At the ωB97M-V//ωB97X-D3(BJ) level, the homogeneous gas reaction in which MoOCl₄ and AlI₃ swap ligands to yield MoOCl₃I and AlClI₂ shows a Eckart tunneling factor at the highest transition state (100 °C) of 1, a Eckart tunneling factor at the highest transition state (200 °C) of 1, a Eckart tunneling factor at the highest transition state (300 °C) of 1 and a Eckart tunneling factor at the highest transition state (400 °C) of 1.

According to ωB97M-V//ωB97X-D3(BJ), the gas-phase ligand exchange AlH(CH3)2 + SiH2Cl2 → AlH(CH3)Cl + SiH2ClCH3 has a Eckart tunneling factor at the highest transition state (100 °C) of 1, a Eckart tunneling factor at the highest transition state (200 °C) of 1, a Eckart tunneling factor at the highest transition state (300 °C) of 1 and a Eckart tunneling factor at the highest transition state (400 °C) of 1.

At the ωB97M-V//ωB97X-D3(BJ) level, the gas-phase protolysis WF6 + HCl → WClF5 + HF shows a Eckart tunneling factor at the highest transition state (100 °C) of 1.2, a Eckart tunneling factor at the highest transition state (200 °C) of 1.1, a Eckart tunneling factor at the highest transition state (300 °C) of 1.1 and a Eckart tunneling factor at the highest transition state (400 °C) of 1.1.

According to ωB97M-V//ωB97X-D3(BJ), the gas-phase conversion of Rh(acac) to RhH₂(acac) by oxidative addition of H₂ (acac: acetylacetonate) has a Eckart tunneling factor at the highest transition state (100 °C, singlet path) of 1, a Eckart tunneling factor at the highest transition state (200 °C, singlet path) of 1, a Eckart tunneling factor at the highest transition state (300 °C, singlet path) of 1 and a Eckart tunneling factor at the highest transition state (400 °C, singlet path) of 1.

At the ωB97M-V//ωB97X-D3(BJ) level, the gas-phase addition WO2Cl2 + CH4 → W(CH3O)(OH)Cl2 shows a Eckart tunneling factor at the highest transition state (100 °C, singlet path) of 1.4, a Eckart tunneling factor at the highest transition state (200 °C, singlet path) of 1.2, a Eckart tunneling factor at the highest transition state (300 °C, singlet path) of 1.1 and a Eckart tunneling factor at the highest transition state (400 °C, singlet path) of 1.1.

At the ωB97M-V//ωB97X-D3(BJ) level, the gas-phase ligand exchange MoCl5 + SiH(CH3)3 → MoHCl4 + SiCl(CH3)3 shows a Eckart tunneling factor at the highest transition state (100 °C) of 1, a Eckart tunneling factor at the highest transition state (200 °C) of 1, a Eckart tunneling factor at the highest transition state (300 °C) of 1 and a Eckart tunneling factor at the highest transition state (400 °C) of 1.

At the ωB97M-V//ωB97X-D3(BJ) level, the gas-phase reaction Hf(N(CH3)2)4 + cyclo[NHSiH2NHSiH2] → Hf(cyclo[NSiH2NHSiH2])(N(CH3)2)3 + HN(CH3)2 (second reactant: a molecular model of a silazane ring of two Si; surface modeled: silicon nitride) shows a Eckart tunneling factor at the highest transition state (100 °C) of 1, a Eckart tunneling factor at the highest transition state (200 °C) of 1, a Eckart tunneling factor at the highest transition state (300 °C) of 1 and a Eckart tunneling factor at the highest transition state (400 °C) of 1.

At the ωB97M-V//ωB97X-D3(BJ) level, the gas-phase protolysis RuCp2 + N2H4 → Ru(NH2NH)Cp + CpH shows a Eckart tunneling factor at the highest transition state (100 °C) of 1, a Eckart tunneling factor at the highest transition state (200 °C) of 1, a Eckart tunneling factor at the highest transition state (300 °C) of 1 and a Eckart tunneling factor at the highest transition state (400 °C) of 1.

At the ωB97M-V//ωB97X-D3(BJ) level, the homogeneous gas reaction in which BBr₃ and Zn(C₂H₅)₂ swap ligands to yield BBr₂CH₂CH₃ and Zn(C₂H₅)Br shows a Eckart tunneling factor at the highest transition state (100 °C) of 1, a Eckart tunneling factor at the highest transition state (200 °C) of 1, a Eckart tunneling factor at the highest transition state (300 °C) of 1 and a Eckart tunneling factor at the highest transition state (400 °C) of 1.

According to ωB97M-V//ωB97X-D3(BJ), gas-phase silyl group transfer between GaF₃ and SiH₄ producing Ga(SiH₃)F₂ and HF has a Eckart tunneling factor at the highest transition state (100 °C) of 2.9, a Eckart tunneling factor at the highest transition state (200 °C) of 1.9, a Eckart tunneling factor at the highest transition state (300 °C) of 1.5 and a Eckart tunneling factor at the highest transition state (400 °C) of 1.3.

At the ωB97M-V//ωB97X-D3(BJ) level, the gas-phase abstraction AlH(CH3)2 + NH2 → Al(CH3)2 + NH3 shows a Eckart tunneling factor at the highest transition state (100 °C) of 1, a Eckart tunneling factor at the highest transition state (200 °C) of 1, a Eckart tunneling factor at the highest transition state (300 °C) of 1 and a Eckart tunneling factor at the highest transition state (400 °C) of 1.

According to ωB97M-V//ωB97X-D3(BJ), the homogeneous gas reaction in which Rh(CH₂CHCH₂)(CO)₂ and BH₃ swap ligands to yield RhH(CO)₂ and BH₂CH₂CHCH₂ has a Eckart tunneling factor at the highest transition state (100 °C) of 1, a Eckart tunneling factor at the highest transition state (200 °C) of 1, a Eckart tunneling factor at the highest transition state (300 °C) of 1 and a Eckart tunneling factor at the highest transition state (400 °C) of 1.

According to ωB97M-V//ωB97X-D3(BJ), the gas-phase ligand exchange SiH2I2 + SiH2Cl2 → SiH2ClI + SiH2ClI has a Eckart tunneling factor at the highest transition state (100 °C) of 1, a Eckart tunneling factor at the highest transition state (200 °C) of 1, a Eckart tunneling factor at the highest transition state (300 °C) of 1 and a Eckart tunneling factor at the highest transition state (400 °C) of 1.

At the ωB97M-V//ωB97X-D3(BJ) level, the gas-phase reaction HfCl4 + B(OH)(OSiH3)2 → Hf(OB(OSiH3)2)Cl3 + HCl (second reactant: a molecular model of boron's hydroxyl; surface modeled: silica) (remark: another of the model's groups binds in the highest saddle, which may lie too low) shows a Eckart tunneling factor at the highest transition state (100 °C) of 1, a Eckart tunneling factor at the highest transition state (200 °C) of 1, a Eckart tunneling factor at the highest transition state (300 °C) of 1 and a Eckart tunneling factor at the highest transition state (400 °C) of 1.

According to ωB97M-V//ωB97X-D3(BJ), the bimolecular gas-phase addition step H₂O + MoOCl₄ → Mo(OH)₂Cl₄ has a Eckart tunneling factor at the highest transition state (100 °C) of 4, a Eckart tunneling factor at the highest transition state (200 °C) of 2.2, a Eckart tunneling factor at the highest transition state (300 °C) of 1.7 and a Eckart tunneling factor at the highest transition state (400 °C) of 1.5.

According to ωB97M-V//ωB97X-D3(BJ), the gas-phase reaction MoCl5 + cyclo[NHSiH2NHSiH2] → Mo(NHSiH2NHSiH2Cl)Cl4 (second reactant: a molecular model of a silazane ring of two Si; surface modeled: silicon nitride) has a Eckart tunneling factor at the highest transition state (100 °C) of 1, a Eckart tunneling factor at the highest transition state (200 °C) of 1, a Eckart tunneling factor at the highest transition state (300 °C) of 1 and a Eckart tunneling factor at the highest transition state (400 °C) of 1.

At the ωB97M-V//ωB97X-D3(BJ) level, the gas-phase oxidative addition Ir(acac)(cod) + HI → IrH(acac)(cod)I (acac: acetylacetonate, cod: 1,5-cyclooctadiene) shows a Eckart tunneling factor at the highest transition state (100 °C) of 1, a Eckart tunneling factor at the highest transition state (200 °C) of 1, a Eckart tunneling factor at the highest transition state (300 °C) of 1 and a Eckart tunneling factor at the highest transition state (400 °C) of 1.

At the ωB97M-V//ωB97X-D3(BJ) level, the gas-phase reaction Si(CH3)3(NHSi(CH3)3) + Si(NH2)4 → Si(CH3)3(NH2) + Si(CH3)3(NHSi(NH2)3) (second reactant: a molecular model of an amino group; surface modeled: silicon nitride) shows a Eckart tunneling factor at the highest transition state (100 °C) of 1, a Eckart tunneling factor at the highest transition state (200 °C) of 1, a Eckart tunneling factor at the highest transition state (300 °C) of 1 and a Eckart tunneling factor at the highest transition state (400 °C) of 1.

According to ωB97M-V//ωB97X-D3(BJ), the gas-phase reaction CH3CH2SH + Si(O)(OSiH3)3 → CH2CH2SH + Si(OH)(OSiH3)3 (second reactant: a molecular model of a non-bridging oxygen, which is an Si-O radical; surface modeled: silica) has a Eckart tunneling factor at the highest transition state (100 °C) of 1, a Eckart tunneling factor at the highest transition state (200 °C) of 1, a Eckart tunneling factor at the highest transition state (300 °C) of 1 and a Eckart tunneling factor at the highest transition state (400 °C) of 1.

At the ωB97M-V//ωB97X-D3(BJ) level, the reaction of WF₆ with CH₃OH to form W(CH₃O)F₅ and HF in the gas phase shows a Eckart tunneling factor at the highest transition state (100 °C) of 1.1, a Eckart tunneling factor at the highest transition state (200 °C) of 1, a Eckart tunneling factor at the highest transition state (300 °C) of 1 and a Eckart tunneling factor at the highest transition state (400 °C) of 1.

According to ωB97M-V//ωB97X-D3(BJ), the gas-phase oxidative addition Ir(C2H4)Cp + NH3 → IrH(C2H4)(NH2)Cp has a Eckart tunneling factor at the highest transition state (100 °C) of 1, a Eckart tunneling factor at the highest transition state (200 °C) of 1, a Eckart tunneling factor at the highest transition state (300 °C) of 1 and a Eckart tunneling factor at the highest transition state (400 °C) of 1.

According to ωB97M-V//ωB97X-D3(BJ), the gas-phase reaction MoO2Br2 + Si(NH2)(OSiH3)3 → MoO(NHSi(OSiH3)3)(OH)Br2 (second reactant: a molecular model of an amino group on oxide; surface modeled: silicon oxynitride) (remark: another of the model's groups binds in the highest saddle, which may lie too low) has a Eckart tunneling factor at the highest transition state (100 °C) of 3.1, a Eckart tunneling factor at the highest transition state (200 °C) of 1.9, a Eckart tunneling factor at the highest transition state (300 °C) of 1.5 and a Eckart tunneling factor at the highest transition state (400 °C) of 1.4.

According to ωB97M-V//ωB97X-D3(BJ), the gas-phase reaction of Co(CO)₂(NO) with CH₄ giving the oxidative-addition product CoH(CH₃)(CO)₂(NO) (remark: spin-contaminated) has a Eckart tunneling factor at the highest transition state (100 °C) of 1, a Eckart tunneling factor at the highest transition state (200 °C) of 1, a Eckart tunneling factor at the highest transition state (300 °C) of 1 and a Eckart tunneling factor at the highest transition state (400 °C) of 1.

At the ωB97M-V//ωB97X-D3(BJ) level, the gas-phase protolysis Ni(CH2CHCH2)Cp + HCl → NiCpCl + CH3CHCH2 shows a Eckart tunneling factor at the highest transition state (100 °C, triplet path) of 1, a Eckart tunneling factor at the highest transition state (200 °C, triplet path) of 1, a Eckart tunneling factor at the highest transition state (300 °C, triplet path) of 1 and a Eckart tunneling factor at the highest transition state (400 °C, triplet path) of 1.

According to ωB97M-V//ωB97X-D3(BJ), the gas-phase silylation Nb((CH3)3CN)(N(CH3)2)3 + SiH4 → Nb((CH3)3CN)(N(CH3)2)2(SiH3) + HN(CH3)2 has a Eckart tunneling factor at the highest transition state (100 °C) of 1.2, a Eckart tunneling factor at the highest transition state (200 °C) of 1.1, a Eckart tunneling factor at the highest transition state (300 °C) of 1.1 and a Eckart tunneling factor at the highest transition state (400 °C) of 1.1.

At the ωB97M-V//ωB97X-D3(BJ) level, gas-phase silyl group transfer between AlH(CH₃)₂ and Si₂H₆ producing AlH(SiH₃)(CH₃) and SiH₃CH₃ shows a Eckart tunneling factor at the highest transition state (100 °C) of 1.1, a Eckart tunneling factor at the highest transition state (200 °C) of 1.1, a Eckart tunneling factor at the highest transition state (300 °C) of 1 and a Eckart tunneling factor at the highest transition state (400 °C) of 1.

At the ωB97M-V//ωB97X-D3(BJ) level, the gas-phase reaction Al(CH3CH(CH3)O)(CH3)2 + Si(OH)3(Si(OH)3) → Al(Si(OH)3)(CH3)2 + Si(OH)3(OCH(CH3)2) (second reactant: a molecular model of an oxygen vacancy, which is an Si-Si bond; surface modeled: silica) (remark: another of the model's groups binds in the highest saddle, which may lie too low) shows a Eckart tunneling factor at the highest transition state (100 °C) of 1, a Eckart tunneling factor at the highest transition state (200 °C) of 1, a Eckart tunneling factor at the highest transition state (300 °C) of 1 and a Eckart tunneling factor at the highest transition state (400 °C) of 1.

According to ωB97M-V//ωB97X-D3(BJ), the gas-phase silylation TiCpCl3 + Si2H6 → Ti(SiH3)CpCl2 + SiH3Cl has a Eckart tunneling factor at the highest transition state (100 °C) of 1.1, a Eckart tunneling factor at the highest transition state (200 °C) of 1, a Eckart tunneling factor at the highest transition state (300 °C) of 1 and a Eckart tunneling factor at the highest transition state (400 °C) of 1.

At the ωB97M-V//ωB97X-D3(BJ) level, the gas-phase ligand exchange Cu(acac)2 + SiH3N(CH3)2 → Cu(N(CH3)2)(acac) + SiH3OC(CH3)(CHC(CH3)(O)) (acac: acetylacetonate) shows a Eckart tunneling factor at the highest transition state (100 °C) of 1, a Eckart tunneling factor at the highest transition state (200 °C) of 1, a Eckart tunneling factor at the highest transition state (300 °C) of 1 and a Eckart tunneling factor at the highest transition state (400 °C) of 1.

According to ωB97M-V//ωB97X-D3(BJ), the gas-phase ligand exchange Cu(iPr-amd) + SiH2Cl2 → CuCl + SiH2ClN(C(CH3)(NCH(CH3)2))(CH(CH3)2) (iPr-amd: N,N'-diisopropylacetamidinate) has a Eckart tunneling factor at the highest transition state (100 °C) of 1, a Eckart tunneling factor at the highest transition state (200 °C) of 1, a Eckart tunneling factor at the highest transition state (300 °C) of 1 and a Eckart tunneling factor at the highest transition state (400 °C) of 1.

At the ωB97M-V//ωB97X-D3(BJ) level, the gas-phase ligand exchange GaF3 + BH3 → GaHF2 + BH2F shows a Eckart tunneling factor at the highest transition state (100 °C) of 1, a Eckart tunneling factor at the highest transition state (200 °C) of 1, a Eckart tunneling factor at the highest transition state (300 °C) of 1 and a Eckart tunneling factor at the highest transition state (400 °C) of 1.

According to ωB97M-V//ωB97X-D3(BJ), the reaction of TaI₅ with N₂H₄ to form Ta(NH₂NH)I₄ and HI in the gas phase has a Eckart tunneling factor at the highest transition state (100 °C) of 1, a Eckart tunneling factor at the highest transition state (200 °C) of 1, a Eckart tunneling factor at the highest transition state (300 °C) of 1 and a Eckart tunneling factor at the highest transition state (400 °C) of 1.